Simulation summary

Within r2SCAN+SOC, Mo4W3Ta2(11-20) [P-3m1] (4.5 Å thick layer) (remark: doubtful: it includes the strain energy of another functional's geometry) is found to have a γ_surf of 3.11 J/m².
Al2SrBa2As4(010) [C2/m] (6.2 Å thick layer) was studied in HSE12s (remark: doubtful: it includes the strain energy of another functional's geometry), where its γ_surf equals 0.88 J/m².
KO3I(100) [P21/m] (8.3 Å thick layer) was studied in WC (remark: doubtful: it includes the strain energy of another functional's geometry), where its γ_surf equals 0.25 J/m².
Within r²SCAN, IrRu5Ti6(001) [Immm] (12.9 Å thick layer) is found to have a γ_surf of 2.70 J/m².
GaCuZr(11-20) [P-6m2] (6.2 Å thick layer) was studied in HISS (remark: doubtful: it includes the strain energy of another functional's geometry), where its γ_surf equals 2.02 J/m².
Cu5Co2(001) [C2/m] (7.6 Å thick layer) was studied in EAM (force field), where its γ_surf equals 2.20 J/m².
Rh5Mg4Ge(110) [P4/mmm] (4.3 Å thick layer) was studied in PBEsol, where its γ_surf equals 1.62 J/m².
Within PBEsol, the (010) surface of Ca2ScSbO6 [P21/c] (8.5 Å film) is found to have a γ_surf of 1.40 J/m².
TiTaSi2(11-20) [R-3m] (5.4 Å thick layer) was studied in r²SCAN, where its γ_surf equals 1.99 J/m².
Within LDA, Bi2CuU(100) [P4/nmm] (4.5 Å thick layer) (remark: not the ground state; doubtful) is found to have a γ_surf of 0.86 J/m².
Within LDA, CuSr2(101) [I4/mmm] (11.0 Å thick layer) (remark: doubtful: it includes the strain energy of another functional's geometry) is found to have a γ_surf of 0.49 J/m².
Within PBEsol, the (010) surface of MnRh6Al5 [Cmmm] (18.9 Å film) is found to have a γ_surf of 2.20 J/m².
Within r²SCAN, the (010) surface of ZrCuSn [Pnma] (6.5 Å film) is found to have a γ_surf of 1.55 J/m².
Within MACE-MPA-0 (machine-learned potential), the (110) surface of Ta3WMn2 [P4/mmm] (8.7 Å film) is found to have a γ_surf of 2.60 J/m².
The (10-10) surface of BaAu6Ge [R-3m] (9.8 Å film) was studied in WC (remark: doubtful: it includes the strain energy of another functional's geometry), where its γ_surf equals 0.73 J/m².
beta-GaAgO2(100) (8.2 Å thick layer) was studied in HSE06, where its γ_surf equals 0.85 J/m².